First-principles data

ordered Al₀.₂₅Ga₀.₇₅N (P-43m, no. 215); HSE (remark: doubtful: it includes the strain energy of another functional's geometry); mixing energy relative to AlN and GaN in the F-43m structure 0.941 meV atom⁻¹
CuAu-ordered Al₀.₅Ga₀.₅N (P-4m2, no. 115); PET-MAD-S 1.6 (machine-learned potential); mixing energy relative to AlN and GaN in the F-43m structure -2.714 meV atom⁻¹
Al3GaN4 (P-43m); RPA@r2SCAN; mixing energy relative to AlN and GaN in the F-43m structure -0.156 meV atom⁻¹